- LiMnSb (P4/nmm), neutral Sb vacancy, 24-atom cell: PBEsol+DMFT maximum dynamically screened moment of a d shell in the paramagnetic state 4.755 μ_B, largest instantaneous d-shell magnetic moment 4.782 μ_B
- HfTi3Zn8 (P3m1), neutral Zn vacancy (site 3 of 4), 36-atom cell: PBEsol+DMFT maximum dynamically screened moment of a d shell in the paramagnetic state 0.974 μ_B, largest instantaneous d-shell magnetic moment 1.925 μ_B
- Ta2Hf2CN3 (P-3m1, #164), substitutional Nb on the Ta site (NbTa), 1 in 8: PBEsol+DMFT maximum dynamically screened moment of a d shell in the paramagnetic state 0.102 μ_B, largest instantaneous d-shell magnetic moment 1.627 μ_B
- Ga2InMgRu8Fe4 (I4/mmm, #139): PBEsol+DMFT maximum dynamically screened moment of a d shell in the paramagnetic state 2.571 μ_B, largest instantaneous d-shell magnetic moment 2.806 μ_B
- Co5Al (P-62m), (10-10) surface, 3.7 Å film: PBEsol+DMFT maximum dynamically screened moment of a d shell in the paramagnetic state 1.160 μ_B, largest instantaneous d-shell magnetic moment 1.688 μ_B, m*/m_band 3.079
- MnFeB2 (Pmc21): PBEsol+DMFT maximum dynamically screened moment of a d shell in the paramagnetic state 1.145 μ_B, largest instantaneous d-shell magnetic moment 2.176 μ_B, m*/m_band 2.505
- Mn4Al3, (001) film, about 10 Å thick ({100} on the underlying cubic axes), with Cd for the outermost Al: PBEsol+DMFT maximum dynamically screened moment of a d shell in the paramagnetic state 0.957 μ_B, largest instantaneous d-shell magnetic moment 2.263 μ_B, m*/m_band 1.978
- VCrIrSi (F-43m), In substituting for Si, 25% In: PBEsol+DMFT maximum dynamically screened moment of a d shell in the paramagnetic state 0.340 μ_B, largest instantaneous d-shell magnetic moment 1.931 μ_B
- intermetallic Ni5Cu7 (P3m1, #156): PBEsol+DMFT maximum dynamically screened moment of a d shell in the paramagnetic state 0.315 μ_B, largest instantaneous d-shell magnetic moment 1.031 μ_B
- manganese silver sulfide MnAg3S4 (I-42m, #121), (100) face, 5.6 Å film: PBEsol+DMFT maximum dynamically screened moment of a d shell in the paramagnetic state 2.153 μ_B, largest instantaneous d-shell magnetic moment 2.693 μ_B
- intermetallic CoNi2Cu3 (Pm, #6): PBEsol+DMFT maximum dynamically screened moment of a d shell in the paramagnetic state 1.107 μ_B, largest instantaneous d-shell magnetic moment 1.665 μ_B, m*/m_band 2.676
- HfCo2P2 (P-3m1), neutral Co vacancy, 30-atom cell: PBEsol+DMFT maximum dynamically screened moment of a d shell in the paramagnetic state 0.184 μ_B, largest instantaneous d-shell magnetic moment 1.396 μ_B
- intermetallic FeCo3Ni2 (P3m1, #156), (11-20) face, 4.9 Å film: PBEsol+DMFT maximum dynamically screened moment of a d shell in the paramagnetic state 2.657 μ_B, largest instantaneous d-shell magnetic moment 2.848 μ_B
- vanadium platinum sulfide VPt3S8 (P-3m1, #164): PBEsol+DMFT maximum dynamically screened moment of a d shell in the paramagnetic state 1.088 μ_B, largest instantaneous d-shell magnetic moment 1.994 μ_B
- chromium platinum palladium phosphide CrPt4PdP (P4/mmm, #123), substitutional Ni on the Pt site (NiPt), 1 in 16: PBEsol+DMFT maximum dynamically screened moment of a d shell in the paramagnetic state 3.762 μ_B, largest instantaneous d-shell magnetic moment 3.952 μ_B
- 1T-PdSe2: PBEsol+DMFT maximum dynamically screened moment of a d shell in the paramagnetic state 0.038 μ_B, largest instantaneous d-shell magnetic moment 0.960 μ_B, m*/m_band 1.037
- Fe4Pd5 (I4/mmm): PBEsol+DMFT maximum dynamically screened moment of a d shell in the paramagnetic state 2.793 μ_B, largest instantaneous d-shell magnetic moment 2.940 μ_B
- intermetallic Nb3Au2 (I4/mmm, #139), substitutional Pb on the Au site (PbAu), 1 in 10: PBEsol+DMFT maximum dynamically screened moment of a d shell in the paramagnetic state 0.096 μ_B, largest instantaneous d-shell magnetic moment 1.758 μ_B
- rutile-type IrO2, substitutional Nb on the Ir site (NbIr), 1 in 8: PBEsol+DMFT maximum dynamically screened moment of a d shell in the paramagnetic state 0.000 μ_B, largest instantaneous d-shell magnetic moment 1.361 μ_B
- thallium manganese tin chloride Tl2MnSnCl6 (R-3, #148): PBEsol+DMFT (remark: not the ground state) maximum dynamically screened moment of a d shell in the paramagnetic state 4.846 μ_B, largest instantaneous d-shell magnetic moment 4.862 μ_B
- intermetallic Fe2Ir5Ni2, (001)-oriented slab, about 11 Å thick (on the ordered crystal's own axes), with Mn for the outermost Fe: PBEsol+DMFT maximum dynamically screened moment of a d shell in the paramagnetic state 3.680 μ_B, largest instantaneous d-shell magnetic moment 3.825 μ_B
- intermetallic Ni3In (Pm-3m, #221), substitutional W on the In site (WIn), 1 in 8: PBEsol+DMFT maximum dynamically screened moment of a d shell in the paramagnetic state 0.167 μ_B, largest instantaneous d-shell magnetic moment 1.010 μ_B
- hafnium cobalt silicide HfCoSi3 (Cmmm, #65): PBEsol+DMFT maximum dynamically screened moment of a d shell in the paramagnetic state 0.050 μ_B, largest instantaneous d-shell magnetic moment 1.280 μ_B, m*/m_band 1.087
- potassium manganese telluride K6MnTe4 (P6_3mc, #186): PBEsol+DMFT maximum dynamically screened moment of a d shell in the paramagnetic state 4.816 μ_B, largest instantaneous d-shell magnetic moment 4.835 μ_B